MgB2O4 (#15) by derived from r2SCAN and from AFQMC on cohesion (with the RPA's size correction) → cohesive energy by AFQMC per volume 0.807 eV/Å³
magnesite (MgCO3) by derived from r2SCAN and from AFQMC on cohesion (with the RPA's size correction) → cohesive energy by AFQMC per volume 0.616 eV/Å³
GaAlO3 (#155) by derived from r2SCAN and from AFQMC on cohesion (with the RPA's size correction) → cohesive energy by AFQMC per volume 0.627 eV/Å³
BeCN2 (#57) by derived from r2SCAN and from AFQMC on cohesion (with the RPA's size correction) → cohesive energy by AFQMC per volume 0.618 eV/Å³